Computed values

When TiO2 (C2) is calculated with r²SCAN, the Debye average elastic wave velocity (v_m) is 3.12 km/s, the maximum sound velocity over all directions is 6.79 km/s, the slowest speed of sound in any crystal direction is 1.84 km/s, the polycrystalline acoustic impedance is 15.1 MRayl and the Cahill–Watson–Pohl κ_L,min at T = 300 K is 0.93 W m⁻¹ K⁻¹.
When orthorhombic NiPd2 (Immm) is calculated with GGA-PBEsol (remark: metallic, and in good metals electrons carry most of the heat), the Debye average elastic wave velocity (v_m) is 2.75 km/s, the maximum sound velocity over all directions is 5.53 km/s, the slowest speed of sound in any crystal direction is 1.74 km/s, the polycrystalline acoustic impedance is 58.1 MRayl and the Cahill–Watson–Pohl κ_L,min at T = 300 K is 0.89 W m⁻¹ K⁻¹.